Calculated properties

compound, symmetry, case, theory, result
NbSnPb₂O₆, P4/mmm, -, SevenNet-0 (machine-learned potential), lowest optical phonon at the zone centre (negative if imaginary) -100.1 cm⁻¹
TaVCSn, Pmm2, -, PBE, lowest optical phonon at the zone centre (negative if imaginary) -29.18 cm⁻¹
SiGeO4, P21/c, -, PBE, lowest optical phonon at the zone centre (negative if imaginary) 190.9 cm⁻¹; mean electronic relative permittivity 3.934; long-wavelength refractive index (mean over directions) 1.983
PtReSb, F4̄3m, -, PBEsol, lowest optical phonon at the zone centre (negative if imaginary) 109.8 cm⁻¹
ZrFe₂BaO₆, R3, -, PET-OMat-S (machine-learned potential), lowest optical phonon at the zone centre (negative if imaginary) 121.8 cm⁻¹
Cu₁₀LaNa, P6/mmm, -, PET-OMat-S (machine-learned potential), lowest optical phonon at the zone centre (negative if imaginary) 67.96 cm⁻¹
TiS₂ (titanium disulfide), P3̄m1, "(0001) biaxial strain, ε = +3%", LDA, lowest optical phonon at the zone centre (negative if imaginary) 158.1 cm⁻¹
NbZrN₂, P4/mmm, "(110) biaxial strain, ε = -2.4%", SevenNet-l3i5 (machine-learned potential), lowest optical phonon at the zone centre (negative if imaginary) 104.4 cm⁻¹
ordered Sc₀.₅Al₀.₅N, R3m, in the GaAlN₂ lattice, PBEsol, lowest optical phonon at the zone centre (negative if imaginary) 139.3 cm⁻¹
GaN (gallium nitride), -, -, PBEsol, lowest optical phonon at the zone centre (negative if imaginary) 133.8 cm⁻¹
GeSi3, P3m1, -, PBE, lowest optical phonon at the zone centre (negative if imaginary) 87.67 cm⁻¹
ordered ZnSe₀.₅Te₀.₅, R3m, -, LDA, lowest optical phonon at the zone centre (negative if imaginary) 47.43 cm⁻¹
AuLi₃, Fm3̄m, -, LDA, lowest optical phonon at the zone centre (negative if imaginary) 188.2 cm⁻¹
hexagonal potassium antimonide, -, -, vdW-DF-cx, lowest optical phonon at the zone centre (negative if imaginary) 44.20 cm⁻¹
MnIrKAs₂, I4̄m2, -, PET-OMat-S (machine-learned potential), lowest optical phonon at the zone centre (negative if imaginary) 91.73 cm⁻¹
wurtzite GaAs, P63mc, -, LDA, lowest optical phonon at the zone centre (negative if imaginary) 56.67 cm⁻¹